formula; symmetry; case; method; result
orthorhombic Pb2FeTaO6 (lead ferrotantalate); #38; transition: Néel; r2SCAN+U fit to orders; "Néel temperature in the mean-field approximation from a fit to the energies of magnetic configurations 934 K; paramagnetic Curie temperature θp by total-energy mapping of magnetic orders -1049 K; magnon bandwidth from energy mapping 98 meV; magnon velocity from energy mapping 36.6 km s⁻¹"
half-Heusler ZrRhBi; -; -; r²SCAN; incompressibility 134 GPa
monoclinic CsAg2PS4; #5; -; r2SCAN+rVV10; volume per atom 25 Å3/atom
monoclinic RhSbP; #14; -; r²SCAN; magnetization M 0.0 μ_B/atom
InIr3S6; R3; -; r²SCAN; ΔEf -0.5 eV per atom
triclinic Hg2B6O11; #1; -; GGA-PBE; magnetization M 0.0 μ_B/atom
trigonal SrNiTeO6; #149; -; r2SCAN+U; ΔEf -1.7 eV per atom
monoclinic Sr3I6Br2; #12; -; HSE; volume per atom 64 Å3/atom
trigonal Li7Au2As3; #164; spin-unpolarized; r²SCAN; volume per atom 16 Å3/atom
monoclinic Zr2Te3I; #6; -; rev-vdW-DF2; ΔEf -0.9 eV per atom
monoclinic KIn(CN2)2; #12; -; HSE; calculated bandgap energy 3.7 eV
PbHfO3; Pnma; -; r2SCAN+rVV10; magnetization M 0.0 μ_B/atom